Within r2SCAN+rVV10, C-substituted Pca2₁ HfO2, 6.25% of cation sites (zero pressure, one Hf30C2O64 SQS) is found to have a mean Bader charge of C of 2.36 e, a mean Bader charge of Hf of 2.73 e and a mean Bader charge of O of -1.35 e.